Simulation summary

BaSr3Zn2 [C2/m], (110) surface, 12.8 Å film by DFT-r2SCAN → work function 2.6 eV
NiTe5 [P2/m, No. 10] by PBEsol+DMFT → largest lasting moment of a d shell in the paramagnet 0.085 μB, largest instantaneous moment of a d shell 1.011 μB, mass enhancement of the quasiparticles 1.085
CoFeNi10 [C2/m, No. 12] by PBEsol+DMFT → largest lasting moment of a d shell in the paramagnet 2.618 μB, largest instantaneous moment of a d shell 2.825 μB
CuPtZn3(001) [C2/c, No. 15], 6.5 Å slab by DFT-HSE06 → density of states within about 0.2 eV of the Fermi level 0.259 states/eV per atom